First-principles data

When an aluminum substitutional on magnesium (9-fold site) in Mg-Au-Ga compound Mg2AuGa2 in C2/m, monoclinic (substitution level 1/12) is calculated with r²SCAN+SOC, the N(E) within ~0.4 eV of EF is 0.282 states/eV per atom.
We ran PBEsol on the Ca-Ag-Ga-Al compound Ca2Ag3Ga4Al in P-4m2, tetragonal and found that its N(E) within ~0.4 eV of EF is 0.415 states/eV per atom.
When a lead substitutional on aluminum in Ba-Pd-Al compound BaPd2Al in R-3m, rhombohedral (substitution level 1/8) is calculated with vdW-DF3-opt2 (remark: doubtful: it includes the strain energy of another functional's geometry), the substitution energy E_sub is 1.11 eV.
We ran LDA on a neutral tantalum vacancy in a sheet of nickel tantalum sulfide (NiTa2S6) (pure-element reservoirs, 27-atom supercell) (remark: doubtful: it includes the strain energy of another functional's geometry) and found that its defect formation energy is 6.27 eV.
We ran HSE06 on cesium zinc tin telluride (Cs2ZnSnTe4) in I-42m, tetragonal and found that its computed electronic band gap is 1.70 eV.
When the (001) surface of Pt4Cu5Ge in P-1 (11.5 Å film) is calculated with HSE06 (remark: doubtful: it includes the strain energy of another functional's geometry), the γ_surf is 1.78 J/m².
We ran revTPSS on a neutral silver vacancy (site 1 of 2) in magnesium silver manganese oxide (MgAg2MnO4) in P2/m, monoclinic (pure-element reservoirs, 32-atom supercell) (remark: doubtful: it includes the strain energy of another functional's geometry) and found that its defect formation energy is 1.66 eV.
When the (0001) facet of barium chromium nitride (Ba3CrN3) in P63/m, hexagonal (d_slab = 10.8 Å) is calculated with HSE06 (remark: doubtful: this k-mesh is coarse for a metal), the ionisation energy is 2.09 eV.
We ran HLE17 on the (11-20) facet of francium ruthenium fluoride (FrRuF6) in R-3m, rhombohedral (d_slab = 12.2 Å) and found that its magnetic moment is 0.38 μ_B/atom.
When Ga substituting for Al in AgZn2AlSe4 in I-42m (1 in 5) is calculated with HSE06, the substitution energy E_sub is 0.75 eV.
We ran r²SCAN-L on a copper substitutional on platinum in Mg-Pt-Pd-Au compound Mg4Pt2PdAu in R-3m, rhombohedral (substitution level 1/8) and found that its N(E) within ~0.4 eV of EF is 0.330 states/eV per atom.
We ran HSEsol on the (001) surface of Ta5Mo2 in I4/mmm (11.4 Å film) (remark: doubtful: it includes the strain energy of another functional's geometry) and found that its γ_surf is 3.18 J/m².
We ran MEAM (force field) on the (110) surface of V2Pd3 in I4/mmm (5.7 Å film) and found that its γ_surf is 2.26 J/m².
When a hydrogen substitutional on oxygen (next to 2 Cd, 1 Ga and 1 In) in cadmium indium gallium oxide (CdInGaO4) in Cm, monoclinic (substitution level 1/16) is calculated with HSE06 (remark: doubtful: it includes the strain energy of another functional's geometry), the substitution energy E_sub is 3.54 eV.
We ran HSE06 on the (001) facet of scandium gallium nitride (Sc5Ga2N7) in C2/m, monoclinic (d_slab = 13.7 Å) and found that its electron affinity χ is 1.96 eV.
We ran HSE06 on Sr4TeSeH4 in P2/m (remark: doubtful) and found that its electron band mass is 0.41 m_0.
We ran HSE06 on Ga4N3As in Cm and found that its N(E) within ~0.2 eV of EF is 0.039 states/eV per atom.
We ran PET-OMat-S (machine-learned potential) on Ag3Br4Cl in Cm, monoclinic and found that its heat of formation is -0.46 eV atom⁻¹.
When the (100) facet of lanthanum platinum rhodium germanide (LaPtRhGe2) in P4/nmm, tetragonal (d_slab = 4.3 Å) is calculated with BEEF-vdW, the vacuum work function is 4.04 eV.
We ran HISS on a (001)-oriented film of Fe-Rh-Al compound FeRh2Al8 (slab thickness of about 11 Å, surface indexed in the ordered cell) (remark: not the ground state; doubtful) and found that its vacuum work function is 4.61 eV.
When the (110) facet of Ba-Sr-Mg-In compound BaSrMgIn in F-43m, cubic (d_slab = 5.8 Å) is calculated with MACE-MPA-0 (machine-learned potential), the γ_surf is 0.35 J/m².
We ran HSE06 on the (010) surface of Hf3Se4 in C2/m (8.9 Å film) and found that its N(E) within ~0.2 eV of EF is 0.391 states/eV per atom.
We ran PBEsol on neutral germanium on the platinum site in barium platinum tin germanide (BaPtSnGe2) in I4mm, tetragonal (25 atoms per supercell) and found that its N(E) within ~0.4 eV of EF is 0.330 states/eV per atom.
We ran BEEF-vdW on the (001) facet of Co-Pt-Ni compound Co2PtNi8 in C2/m, monoclinic (d_slab = 16.1 Å) (remark: doubtful: it includes the strain energy of another functional's geometry) and found that its γ_surf is 2.43 J/m².